Computed values

- IrO2 in P4_2/mnm, No. 136, substitutional Re on the Ir site: r2SCAN Bader charge of Re 2.61 e, magnetic moment of Re 1.08 μB, relaxation volume 1.4 Å³, shortest Re-O distance 1.93 Å